DFT results

Crystal, Symmetry, Method, Average distance from the Na site to its 4 nearest neighbors [Å]
Na8GaNbO8, C2/m, DFT-PBE, 2.331